Calculated properties

InBP₂(112̄0) slab (No. 160), 3.7 Å film; DFT-PBE; electron affinity: 4.19 eV
InGaSSe (No. 160), sheet, 1 layer; PBE0@PBE (remark: doubtful); electron affinity: 3.80 eV